Simulation summary

crystal & space group & case & method & remark & p-orbital spin population in the atom's PAW sphere [electrons] \\
\hline
monoclinic HfO2 & P21/c & Al on Hf's site next to Nb on Hf's site, charge +1, spin 1/2, about C1 symmetry, nucleus: O with 3 Hf at 2.03 to 2.16 Å, 2.94 Å from the atom with the most spin & HSE06 hybrid DFT & a lower, rearranged state exists & 0.019 \\